First-principles data

HSE06 + SOC gives electron carriers in BaSbF$_5$ (Pbcm, no. 57) a S (900 K, doping 1e+18 cm⁻³) of -676 μV K⁻¹, a S (900 K, doping 1e+19 cm⁻³) of -478 μV K⁻¹, a S (900 K, doping 1e+20 cm⁻³) of -286 μV K⁻¹ and a S (900 K, doping 1e+21 cm⁻³) of -109 μV K⁻¹. r²SCAN + SOC predicts that electrons in SrTaSbO6 (P-31c) has a S (900 K, doping 1e+18 cm⁻³) of -671 μV K⁻¹, a S (900 K, doping 1e+19 cm⁻³) of -473 μV K⁻¹, a S (900 K, doping 1e+20 cm⁻³) of -274 μV K⁻¹ and a S (900 K, doping 1e+21 cm⁻³) of -85 μV K⁻¹.